GGA-PBEsol predicts that In2AuSn2 [P3m1] has a lowest optical phonon at the zone centre (negative if imaginary) of 51.36 cm⁻¹, a resistivity from phonons at 300 K (in the basal plane) of 17.69 μΩ cm, a resistivity from phonons at 300 K (along c) of 18.91 μΩ cm, an electron-phonon coupling constant λ of 0.752 and an electrons' mean free path at 300 K of 6.670 nm.
MACE-MPA-0 (machine-learned potential) gives Li4OBrI [I4mm] (remark: without LO-TO splitting) a highest zone-center phonon frequency of 535 cm⁻¹.
TPSSh predicts that Ru4Al3In9 [P1] (+1.2% biaxial strain in the (001) plane) has a calculated smallest direct gap of 0.924 eV.
MACE-MPA-0 (machine-learned potential) gives PbMgSnSe3 [Imm2] a lowest optical phonon at the zone centre (negative if imaginary) of -63.34 cm⁻¹.
GGA-PBEsol gives W2CrMo3 [Amm2] a bulk modulus of 291 GPa.
GGA-PBEsol gives SbGa3P2As2 [P3m1] (4 GPa) a volume of 22.4 Å³ per atom.
MACE-MPA-0 (machine-learned potential) gives Ti3SeS5 [P31m] (remark: doubtful: it includes the strain energy of another functional's geometry) a formation energy of -1.25 eV per atom.
SevenNet-0 (machine-learned potential) gives TiNi2 [Cmcm] (+2% [010] uniaxial strain) a lowest optical phonon at the zone centre (negative if imaginary) of 125.5 cm⁻¹.
PBEsol+DMFT predicts that TiFe5 [Cmmm] has a calculated band gap of 0.00 eV.
DD-RSH-CAM predicts that ordered Ca0.25Sr0.75S [P4/mmm] (+1.5% biaxial strain parallel to (100)) has a calculated band gap of 4.24 eV.
r2SCAN meta-GGA gives PtHgS2 [P3m1] a volume of 23.8 Å³ per atom.
DFT-LDA predicts that Pd3AuInSn [P3m1] has a density of states within about 0.2 eV of the Fermi level of 0.417 states/eV per atom.
r2SCAN+D3(BJ)-ATM gives NaB2NbO6 [R-3] a lowest optical phonon at the zone centre (negative if imaginary) of 165.9 cm⁻¹, a mean electronic relative permittivity of 3.590, a long-wavelength refractive index (mean over directions) of 1.895 and a birefringence (extraordinary less ordinary index) of -0.308.
vdW-DF3-opt2 predicts that CrF6 [R-3] (2 GPa) has a lowest optical phonon at the zone centre (negative if imaginary) of 115.3 cm⁻¹.
r2SCAN+D3(BJ) gives ordered P2Se0.25S0.75 [P1] a hole mass (harmonic mean over directions) of 0.634 m_e, a highest zone-centre vibration of the computed cell of 526.1 cm⁻¹ and an energy of mixing from P2Se and P2S in the C2/m structure of 0.438 meV/atom.
HSEsol gives In2SSe2 [Cm] a calculated smallest direct gap of 1.124 eV.